Computed values

With LDA, we obtain for NaYF4 (R-3m) (on the lattice of NaInF4) an elastic constant C33 of 107.8 GPa, an elastic constant C44 of 40.06 GPa, a Poisson's ratio (Hill average) of 0.294, a longitudinal speed of sound in a polycrystal of 5.926 km/s, a transverse speed of sound in a polycrystal of 3.199 km/s and an elastic Debye temperature of 464.5 K.